{"compound": "InGaAsSb", "space_group": "Cm", "system": "+2% biaxial strain in the (010) plane", "method": "GGA-PBEsol", "E_strain [meV atom⁻¹]": 7.757, "mean in-plane normal stress in the tension-positive convention [GPa]": 2.082}
{"compound": "RhGe (rhodium germanide)", "space_group": "F-43m, no. 216", "method": "PET-OMat-S (machine-learned potential)", "total energy with respect to the Pm-3m structure [meV atom⁻¹]": 294.8}